Simulation summary

compound; case; method; mean Bader net atomic charge on niobium [e]; mean Bader net atomic charge on zirconium [e]; mean Bader net atomic charge on strontium [e]; mean Bader net atomic charge on oxygen [e]
monoclinic ZrO2 (P21/c) alloyed with Sr and Nb at 3.12% and 6.25% of the metal sites, respectively; stress-free, Zr29Nb2SrO64 SQS supercell, one configuration; r2SCAN+rVV10; 2.88; 2.68; 1.58; -1.33